Calculated properties

- freestanding (010)-oriented antipolar Pbca ZrO2 thin film with a thickness of 6 cation layers, 2 O removed from each face of the 51 Å² slab cell with 2 F added for each one, indexed using cell edges of 10.1, 5.3 and 5.1 Å: r2SCAN+rVV10 (remark: not checked against measurements) mean cation–F bond length for 2-coordinate F at the surface 2.15 Å, mean net Bader charge of surface F coordinated to 2 metal atoms -0.75 e, mean cation–O bond length for 2-coordinate O at the surface 1.96 Å, mean net Bader charge of surface O coordinated to 2 metal atoms -1.22 e, mean cation–O bond length for 3-coordinate O at the surface 2.12 Å, mean net Bader charge of surface O coordinated to 3 metal atoms -1.34 e
- a free-standing (001) film of 6 cation layers cut from polar orthorhombic (Pca21) Hf0.5Zr0.5O2, polar axis c, Hf and Zr in alternate planes, with 1 × (O replaced by 2 F) on each face per 26 Å² cell, faces named by its polarization as cut: r2SCAN+rVV10 (remark: not checked against measurements; the film left that phase as it relaxed, and what it became depends on the search) ⟨M–F⟩ bond length of 2-coordinated F at the positive polar (P⁺) termination 2.09 Å, ⟨q_Bader⟩ of F_2c at the positive polar surface -0.75 e, ⟨M–O⟩ bond length of 2-coordinated O at the positive polar (P⁺) termination 1.96 Å, ⟨q_Bader⟩ of O_2c at the positive polar surface -1.17 e, ⟨M–O⟩ bond length of 3-coordinated O at the positive polar (P⁺) termination 2.14 Å, ⟨q_Bader⟩ of O_3c at the positive polar surface -1.33 e